Formula & Space group & Method & Effective mass of electrons [mₑ] \\
\hline
Pr2MoTe4O14 & P-1 & r2SCAN & 2.00 \\